CdSnWO6 (space group P4_2nm), neutral cadmium vacancy defect (VCd), 36-atom cell, μ_i = μ_i(pure element)
functional: PBEsol
formation energy E_f: 5.04 eV

La4SnSe3 (1 0 0) (space group I4/mmm), film thickness 9.2 Å
functional: HISS
remark: doubtful
mean density of states in a window of roughly ±0.2 eV centred on E_F: 0.256 states/eV per atom

Cs2TcBr4I2 (space group I4/mmm), neutral technetium vacancy defect (VTc), 36-atom simulation cell
functional: r2SCAN
remark: doubtful: a missing or small moment may come from starting with too little spin, or none
mean density of states in a window of roughly ±0.4 eV centred on E_F: 0.786 states/eV per atom

WTiO4 (space group P2_1), neutral antisite titanium on the tungsten sublattice (TiW), 24-atom cell, μ_i = μ_i(pure element)
functional: HSE06
remark: doubtful: it includes the strain energy of another functional's geometry
formation energy E_f: -4.20 eV

EuHg3 (space group P6_3/mmc)
functional: PBEsol
remark: not the ground state
minimum optical phonon frequency ω_min at the Γ point (imaginary modes negative): 18.60 1/cm

In4PAsSb2 (space group P3m1)
functional: MACE-MPA-0 (machine-learned potential)
remark: without LO-TO splitting
highest-frequency Γ mode without LO–TO splitting: 301 1/cm

C14 Be2W (space group P6_3/mmc), neutral antisite tungsten on the beryllium sublattice (WBe) (site 2 of 2), 36-atom simulation cell
functional: SOGGA
mean density of states in a window of roughly ±0.4 eV centred on E_F: 0.305 states/eV per atom

LaF2I (space group R-3m), neutral I vacancy, 32-atom cell
functional: r2SCAN+D3(BJ)
mean radial displacement of the defect's first coordination shell (positive outward): -0.017 Å
maximum change in position of a host atom: 0.063 Å

RhNiCu2 (space group I-4m2)
functional: r2SCAN
minimum optical phonon frequency ω_min at the Γ point (imaginary modes negative): 165.5 1/cm

YAgS2 (space group C2/m)
functional: HISS+SOC
computed smallest valence-to-conduction band gap at the same k-point: 3.527 eV
harmonic mean of the directional hole effective masses: 0.459 m_0

Cs2TiF6 (space group Fm-3m), (110) surface, 6.4 Å film
functional: r2SCAN
conduction band minimum below the vacuum level: 2.97 eV

RbMnSe2 (space group I-4m2), (100) surface, 7.9 Å film
functional: r2SCAN
work function Φ: 4.57 eV

Hf5ZrSe8 (space group P1)
functional: PBEsol
average volume per atom: 21.3 Å^3/atom

Cd4S3Se (0 1 0) (space group C2/m), film thickness 9.6 Å
functional: HSE06
remark: doubtful
conduction band minimum below the vacuum level: 5.10 eV

Pd4Pt2Ge3 (space group Amm2)
functional: r2SCAN
mean density of states in a window of roughly ±0.4 eV centred on E_F: 0.225 states/eV per atom
Voigt–Reuss–Hill shear modulus: 47.32 GPa
Hill Young's modulus E_H: 130.5 GPa
Poisson's ratio from the Hill-averaged bulk and shear moduli: 0.379
aggregate compressional wave velocity V_P: 4.412 km s⁻¹
S-wave velocity of the polycrystalline material: 1.945 km s⁻¹

Y3Sc5C2N2S4 (space group Cm)
functional: OFR2
remark: doubtful: it includes the strain energy of another functional's geometry
alloy formation enthalpy from the P2/m parent compounds Y4CNS2 and Sc4CNS2: 32.84 meV/atom

rock salt CdS (space group Fm-3m), arsenic atom occupying a cadmium lattice site (AsCd), substitution level 1/27
functional: r2SCAN
remark: doubtful
energy of substitution: 1.88 eV

CdZn2Se2Te (space group P3m1)
functional: r2SCAN+rVV10
average volume per atom: 26.2 Å^3/atom

A15 V3Au, zinc atom occupying a gold lattice site (Zn_{Au}), substitution level 1/8
functional: r2SCAN+D3(BJ)
mean density of states in a window of roughly ±0.4 eV centred on E_F: 1.241 states/eV per atom

AgCuSnTe3 (space group P2_1/m)
functional: r2SCAN+rVV10
mean density of states in a window of roughly ±0.4 eV centred on E_F: 0.477 states/eV per atom

YHfP2 (11-20) (space group R-3m), film thickness 7.6 Å
functional: r2SCAN+SOC
mean density of states in a window of roughly ±0.2 eV centred on E_F: 0.407 states/eV per atom

SnPtSSe3 (space group Cm), two-dimensional crystal, 1L
functional: rev-vdW-DF2
remark: doubtful
ionization energy: 5.84 eV

AlB2 (space group P6/mmm), (11-20) surface, 9.0 Å film
functional: vdW-DF3-opt2
specific surface energy: 2.28 J/m2

MoRu6Al5 (0 0 1) (space group Immm), film thickness 12.7 Å
functional: HSE06
work function Φ: 4.75 eV